Within DD-r2SCANH with spin-orbit coupling, cubic Sr₃BiBr₃ (strontium bismuth bromide) (Pm3̄m) is found to have a computed band gap of 2.4 eV.